{"compound": "a bilayer of H-WSTe (Te-W-S from the bottom) on H-WSTe (S-W-Te from the bottom) sliding from AbA BaB to AbA CbC stacking", "system": "sites lettered from the bottom, anions in capitals", "method": "optB86b-vdW", "remark": "not checked against measurements", "lattice constant set equal to that of the freestanding monolayer [Å]": 3.343}
{"compound": "bilayer of WSSe (S-W-Se from the bottom) over WSSe (Se-W-S from the bottom) along the sliding path from AbA BcB to AbA CaC", "system": "under a vertical pressure of 8 GPa, sites lettered from the bottom, anions in capitals", "method": "optB86b-vdW", "remark": "not checked against measurements", "lattice constant set equal to that of the freestanding monolayer [Å]": 3.232, "change in the electrostatic potential rise from the vacuum below to the vacuum above [mV]": 321.3, "2D ferroelectric polarization (half the magnitude of the out-of-plane dipole change per area on switching) [pC/m]": 1.422, "single-layer 2D elastic constant C11 [N/m]": 138.3, "single-layer 2D elastic constant C12 [N/m]": 26.7}